{"compound": "Fr3Na2AgSbP", "space_group": "R3m", "method": "r2SCAN meta-GGA", "formation energy from the elements [eV per atom]": -0.34}
{"compound": "In8AsP3Sb4", "space_group": "C2", "method": "r2SCAN meta-GGA", "formation energy from the elements [eV per atom]": -0.29}
{"compound": "MgZn4Se5", "space_group": "I4/mmm", "method": "GAM", "remark": "doubtful: it includes the strain energy of another functional's geometry", "formation energy from the elements [eV per atom]": -0.20}
{"compound": "B2PN", "space_group": "Amm2", "method": "r2SCAN meta-GGA", "remark": "doubtful: it includes the strain energy of another functional's geometry", "formation energy from the elements [eV per atom]": -0.33}
{"compound": "CsInSe", "space_group": "P4/nmm", "method": "DFT (PBEsol)", "formation energy from the elements [eV per atom]": -0.59}
{"compound": "CdI2-type SiS2", "method": "HSE06+D3(BJ)", "remark": "doubtful: it includes the strain energy of another functional's geometry", "formation energy from the elements [eV per atom]": -0.79, "measured": "SiS2 (Ibam): formation enthalpy = -250.6 kJ/mol (298 K)"}
{"compound": "Cs2KCrBrCl5", "space_group": "I4mm", "method": "SevenNet-l3i5 (machine-learned potential)", "formation energy from the elements [eV per atom]": -1.69}
{"compound": "C10H18Br2N4Se2Sn", "space_group": "P-1", "method": "r²SCAN+D3(BJ)", "formation energy from the elements [eV per atom]": -0.19}
{"compound": "RbBrCl2", "space_group": "R-3m", "method": "HSE06 hybrid DFT", "formation energy from the elements [eV per atom]": -1.08, "measured": "RbBrCl2 (phase not stated): formation enthalpy = -116.2 kcal/mol (298 K)"}
{"compound": "Au3Ge", "space_group": "Pmmn", "method": "DFT (PBEsol)", "formation energy from the elements [eV per atom]": 0.03}
{"compound": "LuCuO2", "space_group": "R-3m", "method": "SevenNet-l3i5 (machine-learned potential)", "formation energy from the elements [eV per atom]": -2.46}
{"compound": "Ba2SnGeO6", "space_group": "P4/mmm", "method": "DFT (PBEsol)", "formation energy from the elements [eV per atom]": -2.26}
{"compound": "Li2InGaS4", "space_group": "I-42m", "method": "SCAN", "remark": "doubtful: it includes the strain energy of another functional's geometry", "formation energy from the elements [eV per atom]": -1.16}
{"compound": "ScMn2Zn4", "space_group": "I4/mmm", "method": "r²SCAN+rVV10", "remark": "not the ground state", "formation energy from the elements [eV per atom]": -0.23}
{"compound": "CoPtNi4", "space_group": "Pm", "method": "PET-OMat-S (machine-learned potential)", "formation energy from the elements [eV per atom]": -0.02}
{"compound": "BaLuAuS2Te", "space_group": "Cmcm", "method": "r2SCAN meta-GGA", "formation energy from the elements [eV per atom]": -1.60}